Computed values

α-cristobalite SiO2(101) slab bearing 4.9 single silanols (≡Si-OH) per square nanometer of surface, band of the bend of OH bonded to Si (mixed with the Si-O stretch of OH bonded to Si; motion of the slab's own bonds; 2 modes per cell) at the reacting site before the step O-HfI3* + H2O → O-HfI2(OH)* + HI (earlier: HfI4 binds at O-H and loses I as HI), 1.6 nm² cell
functional: DFT-PBEsol
remark: not checked against measurements
infrared intensity I⊥ (per cell, field perpendicular to the surface plane): 130 km/mol